Computed values

| Compound | Method | Remark | Effective work function [eV] | Work function of the parted electrode [eV] | Unrelaxed work of separation [J/m²] |
|---|---|---|---|---|---|
| Hf3Nb/SiO2 interface | DFT-r2SCAN | a learned potential made the glass | 3.74 | 3.52 | 2.90 |